Computed values

NH2/NH-terminated amorphous Si3N4 (4.3 NH2/nm², 4.3 NH/nm²), HfCl4 adsorbed on a full inhibitor layer of acetic acid (bound by AcOH + NH2* → C2H3O2* + NH3; 4.3 per nm²), less one molecule per cell,, simulation cell cross-section 1.16 nm² / optB88-vdW//r2SCAN+rVV10 (remark: not checked against measurements; one patch of a glass that a learned potential made; the slab has a lower form) / molecular ΔE_ads (negative for binding) -2.05 eV
bare Ru(0001), H2 adsorbed on a full inhibitor layer of acetic acid (bound by AcOH → C2H3O2* + ½ H2; 7.6 per nm²), 1.57 nm² cell / optB88-vdW//r2SCAN+rVV10 (remark: r2SCAN+rVV10 missed its lab check on layers' densities and losses; includes a rearrangement of the surface) / molecular ΔE_ads (negative for binding) 0.08 eV
bare Pt(111) slab, H2 adsorbed on a full inhibitor layer of (dimethylamino)trimethylsilane (bound by SiMe3(NMe2) → SiC5H14N* + ½ H2; 1.8 per nm²), simulation cell cross-section 1.67 nm² / RPBE//r2SCAN+rVV10 (remark: r2SCAN+rVV10 missed its lab check on layers' densities and losses) / molecular ΔE_ads (negative for binding) 0.17 eV
amorphous SiO2 with 4.1 OH per nm², tricarbonyl(cycloheptatriene)molybdenum adsorbed on a full inhibitor layer of (dimethylamino)trimethylsilane (bound by SiMe3(NMe2) + H* → SiC3H9* + C2H7N; 2.8 per nm²), 1.45 nm² cell / ωB97M-V//r2SCAN+rVV10 (remark: not checked against measurements; one patch of a glass that a learned potential made; the slab has a lower form) / molecular ΔE_ads (negative for binding) -0.69 eV
amorphous Al2O3 with 7.2 OH per nm², bis(ethylbenzene)molybdenum adsorbed on a full inhibitor layer of acetic acid (bound by AcOH + OH* → C2H3O2* + H2O; 5.4 per nm²), less one molecule per cell,, 1.11 nm² cell / r2SCAN+rVV10 (remark: not checked against measurements; one patch of a glass that a learned potential made; the reference layer relaxed to a lower form; the slab has a lower form) / molecular ΔE_ads (negative for binding) -0.65 eV
bare W(110) slab, trichloro(cyclopentadienyl)hafnium adsorbed on a full inhibitor layer of butanethiol (bound by BuSH → C4H9* + S* + ½ H2; 2.7 per nm²), simulation cell cross-section 1.48 nm² / rev-vdW-DF2//r2SCAN+rVV10 (remark: not checked against measurements) / molecular ΔE_ads (negative for binding) -0.68 eV
AlN(0001) surface terminated by NH2 on three quarters of the top Al and by NH3 on the remaining quarter, bis(cyclopentadienyl)ruthenium adsorbed, simulation cell cross-section 1.00 nm² / HSE06-D3(BJ)//r2SCAN+rVV10 (remark: not checked against measurements; the polar slab has an unscreened field) / molecular ΔE_ads (negative for binding) -0.59 eV
Co(0001), with a full layer of H in fcc hollows, (dimethylamino)trimethylsilane adsorbed, 0.84 nm² cell / RPBE//r2SCAN+rVV10 (remark: not checked against measurements) / molecular ΔE_ads (negative for binding) 0.37 eV
amorphous Ta2O5 with 4.7 OH/nm², MoO2Cl2 adsorbed, simulation cell cross-section 1.27 nm² / HSE06-D3(BJ)//r2SCAN+rVV10 (remark: not checked against measurements; includes a surface proton's move; one patch of a glass that a learned potential made; the slab has a lower form) / molecular ΔE_ads (negative for binding) -1.93 eV
amorphous HfO2 with 6.7 OH/nm², tetrakis(dimethylamido)hafnium adsorbed on a full inhibitor layer of ethanethiol (bound by EtSH + OH* → C2H5S* + H2O; 3.3 per nm²), less one molecule per cell,, simulation cell cross-section 1.19 nm² / r2SCAN+rVV10 (remark: not checked against measurements; one patch of a glass that a learned potential made) / molecular ΔE_ads (negative for binding) -1.25 eV
bare Cu(111) slab, H2O adsorbed on a full inhibitor layer of acetylacetone (enol) (bound by Hacac → C5H7O2* + ½ H2; 2.7 per nm²), simulation cell cross-section 1.48 nm² / rev-vdW-DF2//r2SCAN+rVV10 (remark: r2SCAN+rVV10 missed its lab check on layers' densities and losses; includes a rearrangement of the surface) / molecular ΔE_ads (negative for binding) -0.67 eV
bare TiN(100), HCOOH adsorbed, 1.16 nm² cell / rev-vdW-DF2//r2SCAN+rVV10 (remark: not checked against measurements) / molecular ΔE_ads (negative for binding) -1.00 eV
amorphous InGaZnO4 with 6.9 OH/nm², HfCl4 adsorbed, simulation cell cross-section 1.16 nm² / rev-vdW-DF2//r2SCAN+rVV10 (remark: not checked against measurements; includes a rearrangement of the surface; one patch of a glass that a learned potential made; the adsorbed molecule has a nearly broken bond; the slab has a lower form) / molecular ΔE_ads (negative for binding) -2.81 eV
clean (001) surface of C54-TiSi2, bis(cyclopentadienyl)ruthenium adsorbed, simulation cell cross-section 1.57 nm² / rev-vdW-DF2//r2SCAN+rVV10 (remark: not checked against measurements; includes a rearrangement of the surface; the adsorbed molecule has a nearly broken bond; the slab has a lower form) / molecular ΔE_ads (negative for binding) -2.10 eV
amorphous TiO2 with 4.1 OH/nm², (cyclopentadienyl)trimethoxohafnium adsorbed, simulation cell cross-section 1.46 nm² / r2SCAN+rVV10 (remark: not checked against measurements; one patch of a glass that a learned potential made) / molecular ΔE_ads (negative for binding) -2.39 eV